We ran r²SCAN on HSE06 geometries on Pt_Si in beta-silicon carbide (3C polytype, charge 0, spin 1, about Cs symmetry, nucleus: C with 4 Si at 1.88 to 1.89 Å, 4.76 Å from the atom with the most spin, mean of 4 alike, the lower in isotropic coupling's size of 2 such) (remark: the ground state is unsure; in a test radical the isotropic part was over 25% off the all-electron value) and found that its isotropic HFCC for ¹³C is 4.88 MHz and its dipolar ¹³C hyperfine coupling constant T (A∥ = a_iso + 2T) is 0.61 MHz.

We ran HSE on Al on C's site next to B on C's site in C (Fd-3m) (charge -1, spin 1/2, about C3v symmetry, nucleus: C with 4 C at 1.53 to 1.55 Å, 2.57 Å from the atom with the most spin, mean of 6 alike) and found that its isotropic HFCC for ¹³C is 3.76 MHz, its dipolar ¹³C hyperfine coupling constant T (A∥ = a_iso + 2T) is 1.01 MHz, its spin density integrated over the atom's Voronoi cell is 0.005 electrons, its Ns↑ − Ns↓ in the atom's PAW sphere is 0.001 electrons and its integrated p spin density inside the atomic PAW sphere is 0.004 electrons.